According to r2SCAN, AcPdO$_{3}$ [Pnma] has a bulk modulus of 157 GPa. At the r2SCAN level, HfNi$_{2}$N [Cmcm] shows a D$_{calc}$ of 11.37 g/cm^3, a decomposition energy (negative if stable) of 608 meV atom⁻¹, a crystal binding energy relative to isolated atoms of 5.48 eV/atom and a total density of states (TDOS) at E$_{F}$ of 0.40 per eV per atom. According to r2SCAN+rVV10, PtV$_{2}$Te$_{3}$ [C2/m] has an average volume per atom of 25 Å³/atom. At the r2SCAN level, Co7Zn [Fm-3m] shows a D$_{calc}$ of 8.90 g/cm^3, a decomposition energy (negative if stable) of 69 meV atom⁻¹, a crystal binding energy relative to isolated atoms of 4.27 eV/atom and a total density of states (TDOS) at E$_{F}$ of 0.90 per eV per atom.